Crystal, Symmetry, Theory, Remark, Result
Ba3MgO4, P63/mmc, AK13, -, hole effective mass (harmonic mean over directions) 1.035 m_0
triclinic GaTlCl3F3, P1, r²SCAN+D3(BJ)-ATM, doubtful, hole effective mass (harmonic mean over directions) 1.867 m_0
hexagonal BaCsCO3F, P-6m2, DFT-LDA, doubtful, hole effective mass (harmonic mean over directions) 4.498 m_0
orthorhombic PdRb2OSe, Imm2, GGA-PBEsol, -, hole effective mass (harmonic mean over directions) 1.337 m_0; G_H 12.26 GPa; Hill-averaged Young's modulus 32.92 GPa; polycrystalline Poisson's ratio ν (Hill average) 0.343; v_L (polycrystal) 3.111 km s⁻¹
triclinic Tl3YLa2S3TeSe2, P1, r²SCAN, -, hole effective mass (harmonic mean over directions) 0.415 m_0; largest normal-mode wavenumber at the simulation cell's Brillouin-zone center 230.6 cm-1; mixing energy relative to La3Tl3S3TeSe2 and Y3Tl3S3TeSe2 in the Cm structure 4.455 meV/atom
SrPtO3, Imma, r²SCAN, -, hole effective mass (harmonic mean over directions) 1.663 m_0
ZnSiSb2, Pna21, GGA-PBEsol, -, hole effective mass (harmonic mean over directions) 0.115 m_0; G_H 31.88 GPa; Hill-averaged Young's modulus 80.48 GPa; polycrystalline Poisson's ratio ν (Hill average) 0.262; v_L (polycrystal) 4.372 km s⁻¹
cubic RuTiLiAs, F-43m, GGA-PBEsol, -, hole effective mass (harmonic mean over directions) 0.774 m_0; G_H 72.04 GPa; Hill-averaged Young's modulus 188.5 GPa; elastic stiffness constant C11 218.9 GPa; elastic stiffness constant C12 136.8 GPa
cubic PdRb2H6, Fm-3m, MS1, doubtful, hole effective mass (harmonic mean over directions) 4.671 m_0
orthorhombic ordered Ba0.5Sr0.5S0.25Se0.75, Pmmm, r²SCAN, -, hole effective mass (harmonic mean over directions) 0.534 m_0; largest normal-mode wavenumber at the simulation cell's Brillouin-zone center 213.5 cm-1; mixing energy relative to Ba4SSe3 and Sr4SSe3 in the Pmmm structure 26.53 meV/atom
monoclinic CdPbSrO2ICl, Cm, r²SCAN+rVV10, -, hole effective mass (harmonic mean over directions) 1.075 m_0
tetragonal In2Cd4ZnS8, I-4m2, r²SCAN, -, hole effective mass (harmonic mean over directions) 0.508 m_0; largest normal-mode wavenumber at the simulation cell's Brillouin-zone center 326.5 cm-1; mixing energy relative to Zn5In2S8 and Cd5In2S8 in the I-4m2 structure 5.498 meV/atom
trigonal Sn2HfS3Se3, P3m1, r²SCAN+D3(BJ), -, hole effective mass (harmonic mean over directions) 0.347 m_0
hexagonal La2S2HF, P-6m2, GGA-PBEsol, -, hole effective mass (harmonic mean over directions) 1.037 m_0; G_H 51.74 GPa; Hill-averaged Young's modulus 130.5 GPa; elastic stiffness constant C11 183.3 GPa; elastic stiffness constant C12 78.10 GPa; elastic stiffness constant C13 51.12 GPa
rhombohedral LaNa2CsCl6, R3, r²SCAN, doubtful, hole effective mass (harmonic mean over directions) 3.021 m_0
Ga4BAs5, I-4, r²SCAN, -, hole effective mass (harmonic mean over directions) 0.154 m_0